* pristine W(110) against a methylated amorphous SiO2 model of SiOCH bearing 2.8 Si-CH3 and 1.4 OH groups per nm², initial uptake of bis(ethylcyclopentadienyl)ruthenium after the inhibitor 3-hexyne (100 Pa; a full layer wherever it stays), P_prec = 10 Pa: transition-state theory on r2SCAN+rVV10 (no better than guessing on published processes) (remark: this method missed its lab check on sticking probabilities; first steps on ideal surfaces, not a film's selectivity; one patch of a glass that a learned potential made; the limits are for a further step that takes 1 s or no time; the slab may have a lower form; this approach missed its lab check on selectivity; uptake on SiOCH may be too high; uptake on W(110) is rough) lower limit of log10 r_uptake(W(110)) − log10 r_uptake(SiOCH) at 150 °C 1.6, upper end of the range of log10(rate on W(110) / rate on SiOCH) for uptake at 150 °C 5.6